Computed values

Q: What does r2SCAN+D4 give for ScAlCO (space group R$\bar{3}$m)?
A: The net moment is 0.00 μB/atom.

Task: estimate the HSE06 result for Lu$_2$InF$_7$ (space group Cmm2).
Answer: computed least direct gap 5.37 eV, density 5.84 g/cm³ and energy above competing phases 9 meV/atom

Q: What does PBE give for NaLiMnS2 (space group P3m1)?
A: The net moment is 0.00 μB/atom.

Q: What does r2SCAN+D4 give for (SBr$_3$)(SO$_3$Cl) (space group P3)?
A: The density is 2.51 g/cm³ and the energy above competing phases is 113 meV/atom.

Task: estimate the HSEsol result for BaMg4SnSb2 (space group P4/mmm).
Answer: computed band gap 0.51 eV

Q: What does PBE give for Ba$_2$ScTaS$_6$ (space group P2$_1$/c)?
A: The energy of formation is -1.72 eV/atom.

Task: estimate the HSE06 with spin-orbit coupling result for RbAuTe (space group P6$_3$/mmc).
Answer: narrowing of HSE06's band gap by spin-orbit coupling 0.00 eV

Task: estimate the PBE result for hexagonal Ti$_5$Si$_3$.
Answer: density 4.34 g/cm³, energy above competing phases -37 meV/atom, cohesive energy 5.78 eV/atom and states at Fermi level 0.55 per eV per atom
Experimentally, it has a density of 4.3 g/cm³.

Q: What does r2SCAN give for AgAsF$_6$ (space group R$\bar{3}$m)?
A: The energy of formation is -2.03 eV/atom.

Q: What does r2SCAN give for HoOF (space group R-3m) (remark: 4f moments left out)?
A: The net moment is 0.00 μB/atom.

Q: What does HSE06+D3 give for Na2PdO3 (space group C2/m)?
A: The volume is 10.5 Å³/atom.

Q: What does HSE06 give for AgInW$_2$O$_8$ (space group P2/c)?
A: The net moment is 0.00 μB/atom.